First-principles data

At the PET-MAD-S 1.6 (machine-learned potential) level, Ga2TiO5 (space group C2/c) (+0.8% uniaxial strain along [010]) shows an E_strained − E_unstrained of 0.479 meV/atom and an axial stress under uniaxial loading (tensile positive) of 1.971 GPa.
According to GGA-PBE, Ga₅P₂Bi₃ (space group Imm2) ((100)-plane biaxial strain: -4.5%) has an E_strained − E_unstrained of 35.45 meV/atom and a mean in-plane normal stress in the tension-positive convention of -4.455 GPa.
At the PET-OMAD-S (machine-learned potential) level, Ga₂AlAs₃ (space group Imm2) ((001) in-plane biaxial strain of +1.5%, no out-of-plane cell relaxation) shows an E_strained − E_unstrained of 4.500 meV/atom and a mean in-plane normal stress in the tension-positive convention of 2.034 GPa.
At the r2SCAN+D3(BJ)-ATM level, In₅PAs₄ (space group I4̄) ((001)-plane biaxial strain: +2%) shows an E_strained − E_unstrained of 5.412 meV/atom and a mean in-plane normal stress in the tension-positive convention of 1.540 GPa.